Calculations on MnFePd3Ni3 (Pmmm) (+0.8% uniaxial strain along [010]) with DFT-PBEsol yield an electronic density of states near the Fermi level (within about 0.2 eV) of 0.680 states/eV per atom, a spin polarisation in the vicinity of the Fermi level of -38.50 %, a largest local magnetic moment (spin contribution) of 3.644 μ_B, a strain energy E$_{s}$ of 0.407 meV atom⁻¹ and a uniaxial stress (tension positive) of 1.354 GPa.
Calculations on RbSr3AsSe2 (P4/mmm) (-1% biaxial strain in the (001) plane) with r²SCAN+rVV10 yield an electronic density of states near the Fermi level (within about 0.2 eV) of 0.204 states/eV per atom.
Calculations on Cu3Sn (Pm-3m) with DFT-r2SCAN yield an electronic density of states near the Fermi level (within about 0.2 eV) of 0.259 states/eV per atom and a mean Fermi velocity ⟨v$_{F}$⟩ of 11.54 10⁵ m/s.
With DFT-PBEsol, we obtain for L12 PtNi3 (Pm-3m) (on the lattice of PtCu3) (remark: doubtful) an electronic density of states near the Fermi level (within about 0.2 eV) of 1.757 states/eV per atom and a mean Fermi velocity ⟨v$_{F}$⟩ of 2.238 10⁵ m/s.
Calculations on orthorhombic NiAl$_{7}$ (Cmmm, No. 65) with DFT-PBE yield an electronic density of states near the Fermi level (within about 0.2 eV) of 0.388 states/eV per atom.
With DFT (LDA), we obtain for tetragonal BaSrNb$_{2}$O$_{6}$ (P4/mmm, No. 123) (at 5 GPa) an electronic density of states near the Fermi level (within about 0.2 eV) of 0.245 states/eV per atom.
Calculations on rhombohedral TiNbCSi (R3m, No. 160) with SCAN yield an electronic density of states near the Fermi level (within about 0.2 eV) of 0.553 states/eV per atom and a mean Fermi velocity ⟨v$_{F}$⟩ of 4.516 10⁵ m/s.
Calculations on trigonal CoNiCu$_{2}$ (P3m1, No. 156) (ε$_{biax}$ = -3% in the (0001) plane) with DFT-PBE yield an electronic density of states near the Fermi level (within about 0.2 eV) of 0.892 states/eV per atom, a mean Fermi velocity ⟨v$_{F}$⟩ of 3.251 10⁵ m/s, a spin polarisation in the vicinity of the Fermi level of -63.51 %, a largest local magnetic moment (spin contribution) of 1.624 μ_B, a strain energy E$_{s}$ of 25.78 meV atom⁻¹ and a mean biaxial stress (tension positive) of -12.88 GPa.
Calculations on hexagonal LaPt$_{3}$B (P6/mmm, No. 191) (ε$_{biax}$ = -0.8% in the (0001) plane) with LDA+SOC yield an electronic density of states near the Fermi level (within about 0.2 eV) of 0.421 states/eV per atom.
Calculations on TiW3 (P2/m) (-0.75% uniaxial strain along [001]) with DFT-PBE yield an electronic density of states near the Fermi level (within about 0.2 eV) of 0.839 states/eV per atom, a strain energy E$_{s}$ of 0.601 meV atom⁻¹ and a uniaxial stress (tension positive) of -1.885 GPa.
Calculations on tetragonal AgBi$_{2}$ (I4/mmm, No. 139) with DFT-PBEsol yield an electronic density of states near the Fermi level (within about 0.2 eV) of 0.524 states/eV per atom and a mean Fermi velocity ⟨v$_{F}$⟩ of 9.265 10⁵ m/s.
Calculations on trigonal HfTiSe$_{2}$Te$_{2}$ (P3m1, No. 156) with PBE+D3(BJ) (remark: doubtful) yield an electronic density of states near the Fermi level (within about 0.2 eV) of 0.337 states/eV per atom.
Calculations on InGaTe2 (R-3m) with PW91 yield an electronic density of states near the Fermi level (within about 0.2 eV) of 0.453 states/eV per atom and a mean Fermi velocity ⟨v$_{F}$⟩ of 8.465 10⁵ m/s.
Calculations on trigonal TaNbC$_{2}$ (P3m1, No. 156) (keeping the TaNbN$_{2}$ lattice) with DFT-PBEsol yield an electronic density of states near the Fermi level (within about 0.2 eV) of 0.652 states/eV per atom.
Calculations on cubic K$_{2}$AgCoF$_{6}$ (Fm$\bar{3}$m, No. 225) with PW91 yield an electronic density of states near the Fermi level (within about 0.2 eV) of 1.000 states/eV per atom, a spin polarisation in the vicinity of the Fermi level of -68.40 % and a largest local magnetic moment (spin contribution) of 2.596 μ_B.
With DFT-PBEsol, we obtain for beta-NiZn (Pm-3m) an electronic density of states near the Fermi level (within about 0.2 eV) of 0.575 states/eV per atom and a mean Fermi velocity ⟨v$_{F}$⟩ of 4.549 10⁵ m/s.